DFT results

Calculations on Si_{Mg} in MgSe2Zn (P-4m2) (an ordered alloy) with r²SCAN+rVV10 yield a Bader charge on Si for defect charge state q = +2 of 2.14 e and a Bader charge on Si for defect charge state q = 0 of 0.86 e.